formula, symmetry, system, theory, remark, result
a free-standing (001) film of 6 cation layers cut from polar orthorhombic (Pca21) HfO2, -, "polar axis c, with 4 H2O taken up on each face per 26 Å² cell, faces named by its polarization as cut", one-shot HSE06 on r²SCAN+rVV10 orbitals and geometries, not checked against measurements, E(parent bulk) − E(monoclinic P21/c bulk) 71.9 meV per cation
"bare cubic TaN(100), distorted", -, "reaction Mo(CO)6 → Mo(CO)5* + CO*, 1.54 nm² cell", r²SCAN+rVV10, not checked against measurements; a structure isn't fully relaxed; the ideal slab's distortion is peculiar to this cell, ΔEr for forming the adsorbed products from the non-interacting reactants -3.17 eV
gaseous HfOBr, -, name: bromooxohafnium, B2GP-PLYP-D3(BJ)//ωB97X-D3(BJ), not checked against measurements, VIE 7.65 eV; adiabatic ionisation potential (AIP) 7.57 eV; electron affinity at the fixed neutral geometry 1.84 eV; adiabatic electron affinity Eea 1.93 eV; negative-ion vertical detachment energy 2.00 eV
an N dangling bond (backed by three Ga) with O in place of the N near the interface of SiO2 on the polar faces of GaN, -, "1.1 Å into the GaN from interface 2, the N face, (000-1), of GaN against SiO2", r2SCAN, one site in one model; shallow levels aren't counted, stable charge state across the GaN band gap 0.00 e
reaction 2 Ru(s) + Si2H6(g) → 2 RuSi(s) + 3 H2(g), -, -, rev-vdW-DF2, not checked against measurements, "E_elec(products) − E_elec(reactants) -2.89 eV; Gibbs reaction energy at 200 °C, all gases at 1 bar each -3.89 eV; Gibbs reaction energy at 300 °C, all gases at 1 bar each -4.07 eV; Gibbs reaction energy at 400 °C, all gases at 1 bar each -4.26 eV"
tetragonal (P42/nmc) ZrO2 with Ce on 6.25% of the cation sites, -, "clamped to the polar phase's (001) plane at +1% biaxial strain, in its own lowest orientation, one quasi-random Zr30Ce2O64 cell", HSE06 on r²SCAN+rVV10 geometries, not checked against measurements, calculated band gap (counting any defect levels) 4.16 eV
diamond cubic Si, Fd-3m, "Bi on Si's site next to a vacancy of Si, net spin 1 μB at charge 0 and 2 μB at charge -1", DD-r²SCAN + one-dimensional multiphonon theory with HSE06 coupling, "the spin is unsure; may be a broken-symmetry spin state; other routes probably dominate; such values missed their lab check badly, and real capture can be far faster", "electron trapping cross-section at 300 K, direct multiphonon mechanism, trap charge 0 before capture 7.5e-18 cm²"
"Si0.5Ge0.5(100), with OH on each dimer's Si and H on its Ge, on alternate sides of the row", -, "band of the Ge-H stretch of GeH bonded to three Si (one mode per cell), 1.2 nm² cell", rev-vdW-DF2, one random arrangement of the alloy, ν̃_harm 1955 cm⁻¹
regular network In-O bond near the interface of a-InGaZn4O7 with an a-Al2O3 overlayer, -, "2.0 Å into the amorphous InGaZn4O7 from interface 2, total charge 0, reaction: In-O + H2O → In-OH + H-O", RPBE, "one path at one site in one model; more than one step, with one saddle converged; not checked against measurements", energy of the transition state with respect to the neutral site plus free H2O 2.15 eV
"surface reaction CO2_ads → CO_ads + O_ads on NiAl(110), Al/Ni termination", -, -, harmonic transition-state theory on optB88-vdW//rev-vdW-DF2, the same calculation in rev-vdW-DF2 missed its lab check on barriers, "base-10 logarithm of the forward reaction rate constant in s⁻¹ at 200 °C 6.9; base-10 logarithm of the forward reaction rate constant in s⁻¹ at 300 °C 8.1; base-10 logarithm of the forward reaction rate constant in s⁻¹ at 400 °C 8.9; common logarithm of the rate constant of the back reaction in s⁻¹ per site, at 300 °C and unit coverages 1.1; reactive sticking coefficient at 300 °C (log10) -1.9"
hydrolysis of the Ge–Sn bond in the GeSn cluster model GeF3-SnH3 by H2O in aqueous solution, -, "3 further explicit waters, in pure water, an alternative to the lowest path found, associative path", LC-ωPBE-D3(BJ)/SMD//B3LYP-D4, this method missed its lab check, "overall free-energy barrier ΔG‡ (25 °C, largest climb from the reactants or any earlier minimum) 189.7 kJ/mol"
bare Ru(0001) surface, -, "C atom (bonded to 3 H and C; C-C 1.51 Å) of intact adsorbed Si(OEt)4, coverage 0.99 per nm²", r²SCAN ΔSCF on r²SCAN+rVV10 geometries, "its lab check passed, but had no case like this; a charge-transfer final state, so the main line may lie higher", "EB(C 1s) (EF = 0, calibrated to one experimental line) 286.80 eV"
tetragonal (P42/nmc) Hf0.5Zr0.5O2 with Se on 3.12% of the anion sites, -, "stress-free, one quasi-random Hf16Zr16O62Se2 cell", r2SCAN, "the same calculation in r2SCAN+rVV10 missed its lab check; the tetragonal cell is distorted, and is tetragonal only on average; functionals disagree widely", one third of the trace of the static dielectric tensor at fixed strain 41.8; lowest principal static dielectric constant at constant strain 20.1; intermediate principal clamped static permittivity ε^S 31.5; largest principal static dielectric constant at fixed strain 73.9
methylated amorphous SiO2 with 2.8 Si-CH3/nm² and 1.4 OH/nm² (model of SiOCH), -, "reaction O-H* + RuO4 → O-RuO3(OH)*, 1.45 nm² cell", HSE06-D3(BJ)//r²SCAN+rVV10, "r2SCAN+rVV10 missed its lab check on barriers; a lower, reacted state exists; one patch of a glass that a learned potential made; the slab may have a lower form", activation energy Ea referenced to the adsorbed state 1.54 eV
an isolated pair of neutral Ne and Ba atoms, -, "lowest electronic state found, relative to the separate atoms", scalar-relativistic PBE0, not checked against measurements, V(r = 2 Å) 2.283 eV; V(r = 2.2 Å) 1.087 eV; V(r = 2.4 Å) 0.549 eV; V(r = 2.6 Å) 0.310 eV; V(r = 2.8 Å) 0.196 eV; V(r = 3 Å) 0.134 eV
gaseous Si(NH2)(NMe2)2⁺, -, "singlet, cation of: amidobis(dimethylamido)silicon", ωB97X-D3(BJ), -, E_ZPE 5.339 eV
amorphous In-Ga-Zn oxide (In:Ga:Zn = 4:2:3), -, "Zn atom (bonded to 4 O; 3.21 Å from the defect) at an O vacancy holding one H (charge +1; as H on metal; the missing O was bonded to 3 In and 1 Zn; nearest metals In at 1.9 Å, Zn at 2.0 Å, In at 2.5 Å, In at 3.1 Å and Zn at 3.5 Å)", LAK on r²SCAN geometries, such values missed their lab check; a learned potential made the glass, ⁶⁷Zn C_Q 14.6 MHz
reaction Al(N(CH3)2)(Cp)* → Al(N(CH3)2)* + (Cp)* on Al-terminated RuAl(100), -, -, harmonic transition-state theory on rev-vdW-DF2, this method missed its lab check on barriers, "base-10 logarithm of the forward reaction rate constant in s⁻¹ at 200 °C 8.1; base-10 logarithm of the forward reaction rate constant in s⁻¹ at 300 °C 8.9; base-10 logarithm of the forward reaction rate constant in s⁻¹ at 400 °C 9.5; common logarithm of the rate constant of the back reaction in s⁻¹ per site, at 300 °C and unit coverages 8.4"
hexagonal GaN, #186, "Y on Ga's site at the I2 stacking fault on (0001), charge 0", r2SCAN, not checked against measurements, "segregation energy at the site closest to the fault plane (negative = bound) 0.161 eV; minimum segregation energy among sites near the fault, negative if attractive 0.012 eV; change in fault energy per 1% of sites, estimated for a dilute random solid solution 7.0 mJ/m²"
the gas-phase protolysis Zn(C2H5)2 + HCl → Zn(C2H5)Cl + C2H6, -, -, r²SCAN-D4//ωB97X-D3(BJ), the same calculation in ωB97M-V missed its lab check on activation energies, ΔH‡(298 K) relative to separated reactants on the singlet surface 0.4 kJ/mol
"amorphous Si3N4 film surface with NH2 and NH site densities of 4.3 and 4.3 nm⁻², respectively", -, "reaction [C5H7O2]* + Hf(OtBu)4 → OtBu* + [C5H7O2]Hf(OtBu)3 (Hf(OtBu)4 = tetrakis(tert-butoxo)hafnium) at a full inhibitor layer of acetylacetone (enol) (bound by Hacac + NH2* → C5H7O2* + NH3; 3.4 per nm²), less one molecule per cell,, 1.16 nm² cell", HSE06-D3(BJ)//r²SCAN+rVV10, "not checked against measurements; crowded by its periodic images; from a constrained structure, not a true saddle; its edge-sharing tetrahedra may be unusually reactive; one patch of a glass that a learned potential made; the slab has a lower form", activation energy Ea referenced to the adsorbed state 5.31 eV
a-InGaZnO4 cooled at a rate of 270 × 10¹² K/s, -, "O atom (bonded to 1 In, 1 Ga and 1 Zn; 3.03 Å from the defect) at an O vacancy holding one H (charge +1; as H on metal; the missing O was bonded to 2 In and 2 Zn; nearest metals Zn at 1.8 Å, Zn at 1.8 Å, In at 2.6 Å, In at 2.7 Å and Ga at 2.8 Å)", r2SCAN, "not checked against measurements; a learned potential made the glass; without the cell's charged background, about 0.2 eV higher per unit of positive charge; with the core hole its sign may differ", "O 1s binding energy shift in the initial-state approximation, relative to the O mean in the pristine film 0.26 eV; initial-state O 1s core-level binding energy shift relative to the same atom in the defect-free structure 0.21 eV"
antipolar o-Hf0.5Zr0.5O2 (Pbca) with 9.38% of cation sites occupied by Al and 9.38% by P, -, "stress-free, one quasi-random Hf13Zr13Al3P3O64 cell", HSE06 on r²SCAN+rVV10 geometries, not checked against measurements, energy relative to the monoclinic phase 178.3 meV per formula unit
transition structure for the gas-phase conversion of NH3 and Si(OCH3)(OSiH3)3 into CH3OH and Si(NH2)(OSiH3)3, -, singlet path; second reactant: a molecular model of a methoxy group; surface modeled: silica, ωB97X-D3(BJ), -, length of the breaking H–N bond 1.02 Å; MBO(H–N) for the breaking bond 0.91; length of the breaking Si–O bond 2.25 Å; MBO(Si–O) for the breaking bond 0.21; H-O distance (forming bond) 2.00 Å; H–O Mayer bond order (forming bond) 0.05
one Al atom filling a single Co vacancy 3.0 Å beneath the Co/Si-terminated (100) facet of CoSi, -, -, r²SCAN+rVV10 on rescaled rev-vdW-DF2 geometries, the same calculation in rev-vdW-DF2 missed its lab check on pure metals; the slab may have a lower magnetic state; the clean slab may be magnetic, "E_sub (Al from Al(s), Co to FM Co(s)) 1.13 eV"
gas-phase reaction HfCpCl3 + cyclo[OSiH2OSiH2OSiH2] → Hf(OSiH2OSiH2OSiH2Cl)CpCl2, -, second reactant: a molecular model of a siloxane ring of three Si; surface modeled: silica, PW6B95-D3(BJ)//ωB97X-D3(BJ), not checked against measurements, ΔH‡(298 K) relative to separated reactants on the singlet surface 43.3 kJ/mol
gaseous Rh(OAc)2, -, name: bis(acetato)rhodium, ωB97M-V//ωB97X-D3(BJ), a ground state's spin is unsure, energy of the optimised cation relative to the vertically ionised molecule -0.33 eV
polar orthorhombic (Pca21) ZrO2, -, "(011) film at +2% biaxial strain, single domain, axis 1 the long one and 3 along the polarization as counted from fluorite", r²SCAN+rVV10, -, clamped-ion contribution to the piezoelectric constant e33 0.64 C m⁻²; internal-strain term of e33 -2.50 C m⁻²; clamped-ion component C33 of the elastic tensor 405 GPa
"surface reaction SiIN(C(CH3)(NCH3))(CH3)(ads) → SiN(C(CH3)(NCH3))(CH3)(ads) + I(ads) on RuSi(110) (CsCl structure type, Ru/Si termination)", -, -, RPBE//rev-vdW-DF2, the surface itself rearranges, forward activation barrier from the adsorbed reactant 0.40 eV
gas-phase ion-pair formation e⁻ + AlBr3(SMe2) → AlBr3⁻ + Me2S⁺ + e⁻, -, -, B2GP-PLYP-D3(BJ)//ωB97X-D3(BJ), not checked against measurements, thermochemical threshold at 0 K 8.33 eV
ion-pair production in the gas phase (e + IrFCl2 → IrFCl⁺ + Cl⁻ + e), -, -, CCSD(T)//ωB97X-D3(BJ), not checked against measurements, thermochemical threshold at 0 K 9.11 eV
"SiBr2I/C49-TiSi2(021) (Si-terminated, a < c < b)", -, -, rev-vdW-DF2, "the surface itself rearranges; a bond is so stretched that an adsorbate may be little more than its pieces; some starts fell apart, so it may be short-lived", nearest-neighbor distance from adsorbate Si to surface Si 2.34 Å; smallest bond length between Si of the adsorbate and Ti of the surface 2.57 Å; smallest bond length between Br of the adsorbate and Ti of the surface 2.61 Å; smallest bond length between Br of the adsorbate and Si of the surface 2.75 Å; smallest bond length between I of the adsorbate and Si of the surface 2.65 Å; smallest bond length between I of the adsorbate and Ti of the surface 2.98 Å